First-principles data

Crystal  Space group  observed  Theory  Compression modulus [GPa]
Ag5Zn4Al  R-3m, No. 166  -  r2SCAN  109
TaNbRe  I4mm  -  PBEsol  258
spinel ZnFe2O4  Fd-3m  bulk modulus = 174.8 GPa (franklinite, adiabatic, ultrasonic)  r2SCAN+U  184
KCoO2  Pbca, No. 61  -  r2SCAN+U+rVV10  61
HgCdTe2  R3m  -  r2SCAN  40
MgSi4N6  P21/m  -  r2SCAN  91
KZr2SbSe6  P-31m, No. 162  -  r2SCAN  22
Mg3CdSb8  C222, No. 21  -  r2SCAN+rVV10  36
ScTiBe2Ge2  P-3m1, No. 164  -  r2SCAN  115
InN  R3m, No. 160  InN (wurtzite, P63mc): bulk modulus = 144 GPa (X-ray diffraction)  r2SCAN  140
TiRuAl2Si2  F222, No. 22  -  r2SCAN  159
NdAsSe  Amm2, No. 38  -  r2SCAN+rVV10  72
AgHgZnInSeS3  P222_1, No. 17  -  r2SCAN  61
Lu7BiMo4O24  P1, No. 1  -  r2SCAN+U  125
Sc2SbS  Pnma  -  r2SCAN  83
Sc4Ru3Sn  Im-3m  -  PBEsol  139
Zr3W3Sb4Te10  R3m, No. 160  -  r2SCAN+rVV10  98
HgCdAs4  C222_1, No. 20  -  r2SCAN+rVV10  38
ZrOS  P2_13, No. 198  -  r2SCAN  143
MnTcN  P6_3mc, No. 186  -  r2SCAN  190
NaYCd2S4  P-3m1  -  r2SCAN  51
CsTi6Ge4Si2Te6  Fmmm, No. 69  -  r2SCAN  34
Ta9Ru7  Pm-3m, No. 221  -  r2SCAN  257
double perovskite Ca2FeWO6  -  -  r2SCAN+U  151